First-principles data

With DFT (r2SCAN), we obtain for Ga<sub>4</sub>Ge<sub>2</sub>LaRh (P4/mmm) a reflectance trough wavelength of 430 nm and a R<sub>min</sub> at the reflectivity dip of 53 %. Calculations on CHf<sub>2</sub>N (R-3m) with DFT (r2SCAN) yield a reflectance trough wavelength of 470 nm and a R<sub>min</sub> at the reflectivity dip of 16 %. Calculations on Hf<sub>4</sub>InTe<sub>8</sub> (R-3m) with r2SCAN+rVV10 yield a reflectance trough wavelength of 420 nm and a R<sub>min</sub> at the reflectivity dip of 26 %. Calculations on IrLa<sub>2</sub> (Pnma) with DFT (r2SCAN) yield a reflectance trough wavelength of 500 nm and a R<sub>min</sub> at the reflectivity dip of 29 %. With DFT (r2SCAN), we obtain for Ti3AuC (Pm-3m) a reflectance trough wavelength of 450 nm and a R<sub>min</sub> at the reflectivity dip of 43 %. With r2SCAN+rVV10, we obtain for BiLa<sub>4</sub>S<sub>2</sub>Se (P2/m) a reflectance trough wavelength of 670 nm and a R<sub>min</sub> at the reflectivity dip of 19 %. With DFT (r2SCAN), we obtain for Sc3Ru3SiP2 (P-62m) a reflectance trough wavelength of 520 nm and a R<sub>min</sub> at the reflectivity dip of 44 %. With DFT (r2SCAN), we obtain for As<sub>4</sub>Pd<sub>6</sub>Y (P-6m2) a reflectance trough wavelength of 490 nm and a R<sub>min</sub> at the reflectivity dip of 39 %. With DFT (r2SCAN), we obtain for AlC<sub>2</sub>TiW<sub>2</sub> (P6<sub>3</sub>/mmc) a reflectance trough wavelength of 480 nm and a R<sub>min</sub> at the reflectivity dip of 44 %. With DFT (r2SCAN), we obtain for AgAl<sub>2</sub>Sc<sub>2</sub> (P4/mbm) a reflectance trough wavelength of 650 nm and a R<sub>min</sub> at the reflectivity dip of 48 %. With r2SCAN+rVV10, we obtain for BiIn<sub>2</sub>Se (I4<sub>1</sub>/amd) a reflectance trough wavelength of 670 nm and a R<sub>min</sub> at the reflectivity dip of 51 %. Calculations on Cu<sub>9</sub>LaZn<sub>2</sub> (I4<sub>1</sub>/amd) with DFT (r2SCAN) yield a reflectance trough wavelength of 480 nm and a R<sub>min</sub> at the reflectivity dip of 53 %. Calculations on Au<sub>4</sub>Bi<sub>4</sub>Sr<sub>3</sub> (Immm) with r2SCAN+rVV10 yield a reflectance trough wavelength of 630 nm and a R<sub>min</sub> at the reflectivity dip of 44 %. With DFT (r2SCAN), we obtain for BaCu6P4 (I4/mmm) a reflectance trough wavelength of 520 nm and a R<sub>min</sub> at the reflectivity dip of 11 %. With DFT (r2SCAN), we obtain for Ru<sub>2</sub>TaZr (Fm-3m) a reflectance trough wavelength of 720 nm and a R<sub>min</sub> at the reflectivity dip of 45 %. Calculations on Au<sub>3</sub>Zr<sub>4</sub> (I4/mmm) with DFT (r2SCAN) yield a reflectance trough wavelength of 570 nm and a R<sub>min</sub> at the reflectivity dip of 52 %.